Computed values

crystal; symmetry; case; theory; remark; result
Mo-Pt-Ag compound MoPt2Ag; P4/mmm; neutral Ag vacancy, 32-atom cell; HSE12s; -; N(E) within ~0.4 eV of E_F 0.516 states/eV per atom
tantalum ruthenium silicide (TaRu3Si2); P4/mmm; -; LDA; doubtful: the average over energy may be far from the value at the Fermi level itself, and can even change the other way; N(E) within ~0.4 eV of E_F 0.545 states/eV per atom
Ga4AlAsSb4; R3m; Ge substituting for Ga (site 4 of 4), 25% Ge; LDA; -; N(E) within ~0.4 eV of E_F 0.204 states/eV per atom
tantalum niobium silicide (TaNb4Si3); C2/c; -; HSE06; -; N(E) within ~0.4 eV of E_F 0.404 states/eV per atom
yttrium iron carbide (Y2FeC2); C2/m; -; HSE06; -; "N(E) within ~0.4 eV of E_F 0.294 states/eV per atom; degree of spin polarisation around E_F -23.09 %; maximum site-projected spin moment 2.334 μB"
Nb-Ni-Cu-Al compound NbNiCuAl; F-43m; -; PBEsol; -; N(E) within ~0.4 eV of E_F 0.576 states/eV per atom
barium iridium oxide (Ba2IrO4); I4/mmm; Se replacing O (next to 1 Ir), 1 in 20; r2SCAN; -; N(E) within ~0.4 eV of E_F 0.477 states/eV per atom
ZrMoSe3Te; P3m1; Sb replacing Se (site 2 of 3), 1 in 12; rVV10; -; N(E) within ~0.4 eV of E_F 0.614 states/eV per atom
A15 V3Pd; Pm-3n; Cd substituting for V, 1 in 24; PBEsol; -; N(E) within ~0.4 eV of E_F 1.215 states/eV per atom
ZrSi2-type hafnium digermanide; -; neutral Ge vacancy (8-fold site), 30-atom cell; PBEsol; -; N(E) within ~0.4 eV of E_F 0.276 states/eV per atom
lanthanum palladium boride (La2Pd6B); R-3m; Al replacing B, 1 in 4; WC; -; N(E) within ~0.4 eV of E_F 0.340 states/eV per atom
TiSi4TaC6; P3m1; neutral C vacancy (site 6 of 6), 48-atom cell; HSE06; -; N(E) within ~0.4 eV of E_F 0.117 states/eV per atom